AM05 predicts that ordered Hf0.5Zr0.5Re2 (P6_3mc) (remark: doubtful: it includes the strain energy of another functional's geometry) has a ΔE_mix vs. P63/mmc HfRe2 and P63/mmc ZrRe2 of 0.030 meV atom⁻¹.